Computed values

## Mg$_{2}$Au$_{3}$Zn$_{5}$ [Cmc2$_{1}$]
DFT (r2SCAN) results
plasma frequency ω$_{p}$: 5.53 eV
rms electron group velocity at E$_{F}$: 9.18 ×10⁵ m/s
ρλ: 15.5 ×10⁻¹⁶ Ω m²
minimum unscreened plasma frequency: 4.38 eV
largest principal plasma frequency: 6.46 eV
best-axis ρλ: 11.6 ×10⁻¹⁶ Ω m²

## inverse perovskite Ti$_{3}$InN
DFT (r2SCAN) results
plasma frequency ω$_{p}$: 1.00 eV
rms electron group velocity at E$_{F}$: 1.27 ×10⁵ m/s
ρλ: 67.7 ×10⁻¹⁶ Ω m²

## Ta$_{2}$Se$_{8}$I [I422]
r2SCAN+rVV10 results
plasma frequency ω$_{p}$: 1.40 eV
rms electron group velocity at E$_{F}$: 4.84 ×10⁵ m/s
ρλ: 131 ×10⁻¹⁶ Ω m²
minimum unscreened plasma frequency: 0.32 eV
largest principal plasma frequency: 2.38 eV
best-axis ρλ: 45.6 ×10⁻¹⁶ Ω m²
observed: plasma energy 1.2 eV (along c)

## NbVSb$_{4}$ [Cm]
DFT (r2SCAN) results
plasma frequency ω$_{p}$: 1.19 eV
rms electron group velocity at E$_{F}$: 2.75 ×10⁵ m/s
ρλ: 102 ×10⁻¹⁶ Ω m²
minimum unscreened plasma frequency: 0.97 eV
largest principal plasma frequency: 1.38 eV
best-axis ρλ: 81.1 ×10⁻¹⁶ Ω m²